DFT (LDA) run on A15 Ti3Ir, Al_Ti, 1 of 24 replaced (remark: doubtful: it includes the strain energy of another functional's geometry) finished: ΔE_sub = -0.4 eV
rev-vdW-DF2 run on HfTaV2S8 (P2/m), isolated sheet, 1 ML finished: net magnetization = 0.2 μB/atom
DFT-PBEsol run on Rb2NiH4 (I4/mmm), (100) surface plane, t_film = 14.6 Å finished: calculated E_gap = 1.2 eV
DFT-r2SCAN run on ScAg2Zn (P4mm), neutral Ag-on-Sc antisite, 32-atom cell finished: near-Fermi-level density of states (DOS, window half-width ≈ 0.4 eV) = 0.515 states/eV per atom
DFT-r2SCAN run on LiSr3IrO6 (R-3c), Ru_Ir, 1 of 4 replaced finished: a-axis lattice constant = 9.633 Å, c = 11.11 Å, doped-site bond distance d_avg, averaged over the 6 nearest neighbours = 1.967 Å, change in average atomic volume = 0.014 %
PET-OMat-S (machine-learned potential) run on Ca2NbN3 (C2/c) finished: bulk elastic modulus = 117 GPa
GFN1-xTB (tight binding) run on Ge4Si3 (Cm) finished: calculated widest gap in the density of states around EF = 0.317 eV, calculated gap between the highest occupied and lowest unoccupied levels = 0.317 eV
DFT-PBEsol run on U2Fe2Sn (P4/mbm), (100) surface, 7.2 Å film (remark: doubtful: differences from other cells or methods may come from unequal k-meshes, smearings or other settings) finished: largest local magnetic moment (spin contribution) = 1.201 μB
PET-OMAD-S (machine-learned potential) run on TaRu2Ge (I4/mmm) finished: softest optical mode frequency at q = 0 (negative if unstable) = 135.4 cm-1
r²SCAN+D3(BJ) run on 2H-NbSe2 (P63/mmc), S substituting for Se, 1 in 16 finished: ΔE_sub = -0.6 eV
DFT-r2SCAN run on VRuFePt (Pmmm), Pd_Pt, 1 of 8 replaced (remark: doubtful) finished: a-axis lattice constant = 3.591 Å, b = 3.820 Å, c = 3.984 Å, doped-site bond distance d_avg, averaged over the 12 nearest neighbours = 2.688 Å, change in average atomic volume = -0.040 %
vdW-DF-cx run on Pt4S2Se3Te3, Bi_Te (site 1 of 3) in a sheet, 1 of 6 replaced (remark: doubtful) finished: vacuum work function = 4.6 eV
r²SCAN+D3(BJ) run on TiSn4Se10 (P-3m1), Sb_Se (site 3 of 5), x_Sb = 2.5% finished: a-axis lattice constant = 3.798 Å, c = 30.99 Å, doped-site bond distance d_avg, averaged over the 3 nearest neighbours = 2.706 Å, change in average atomic volume = 0.968 %
DFT-HSE06 run on Cu2SiSe4 (I-42m), (101) surface plane, t_film = 18.9 Å finished: near-Fermi-level density of states (DOS, window half-width ≈ 0.2 eV) = 0.573 states/eV per atom
GW (G0W0@r²SCAN) run on KCrSeTe (R3m) finished: calculated E_gap = 1.7 eV
r²SCAN+D3(BJ)-ATM run on CaMg5Ag2 (Immm) finished: cell volume per atom = 23 Å3/atom
r²SCAN+SOC run on ZrMoGe (Pnma), (001) surface plane, t_film = 16.6 Å (remark: doubtful: it includes the strain energy of another functional's geometry) finished: surface formation energy = 2.3 J/m^2
DFT-r2SCAN run on RhAg2Au6 (Immm) finished: near-Fermi-level density of states (DOS, window half-width ≈ 0.4 eV) = 0.498 states/eV per atom, ΔE_mix vs. I4/mmm RhAu8 and I4/mmm RhAg8 = -46.05 meV atom⁻¹
r²SCAN+D3(BJ) run on TaSnS4 (P21/m), sheet, 2 layers finished: mean NN distance = 2.498 Å, separation of the outermost nuclei along the surface normal = 9.002 Å, average interlayer spacing = 5.887 Å
PET-OMat-S (machine-learned potential) run on BaNb2O6 (barium metaniobate) (Pbam), Pb_Nb, 1 of 8 replaced finished: ΔE_sub = 7.8 eV
DFT-HSE06 run on RbBS2, thin (11-20)-oriented layer, t ≈ 8 Å, outermost Rb atoms replaced with Cs finished: calculated E_gap = 3.7 eV
PET-OMat-S (machine-learned potential) run on Ce3In2 (Immm) (remark: doubtful: it relaxed to a cell whose proportions differ from the given one's by over 8%) finished: cell volume per atom = 29 Å3/atom
SCAN+rVV10 run on HfGeS (P4/nmm), (100) surface plane, t_film = 9.0 Å (remark: doubtful: it includes the strain energy of another functional's geometry) finished: surface formation energy = 1.5 J/m^2
DFT-HSE06 run on YSc2InN4 (Pmmm), Ga_In, 1 of 4 replaced finished: calculated widest gap in the density of states around EF = 1.726 eV, calculated gap between the highest occupied and lowest unoccupied levels = 1.726 eV
DFT-HSE06 run on AcCuTeO6 (P312), (11-20) surface plane, t_film = 7.8 Å finished: net magnetization = 0.0 μB/atom
DFT-r2SCAN run on Ta2W3TiC6 (P4mm), N substituting for C (next to 4 Ta and 2 W), 1 in 24 finished: a-axis lattice constant = 3.101 Å, c = 13.20 Å, doped-site bond distance d_avg, averaged over the 6 nearest neighbours = 2.303 Å, change in average atomic volume = 0.039 %
DFT-HSE06 run on BaNi2Si, thin (100)-oriented layer, t ≈ 10 Å, outermost Ba atoms replaced with La finished: calculated E_gap = 0.0 eV
DFT-PBEsol run on Mg4PtCu (I422), (100) surface plane, t_film = 6.4 Å finished: vacuum work function = 3.2 eV
vdW-DF3-opt1 run on Co2RhNi2Al5 (Amm2) finished: near-Fermi-level density of states (DOS, window half-width ≈ 0.4 eV) = 0.483 states/eV per atom
DFT (LDA) run on BaTa2O6 (barium metatantalate) (C2/m) (remark: doubtful: it includes the strain energy of another functional's geometry) finished: ΔHf = -3.4 eV atom⁻¹
DFT-r2SCAN run on ordered ZnSe0.125Te0.875 (Pmm2) finished: median optical excitation energy = 4.948 eV
DFT-PBEsol run on Ba6Ga2O (P21/c), La_Ba (site 1 of 3), 1 of 24 replaced finished: ΔE_sub = -0.1 eV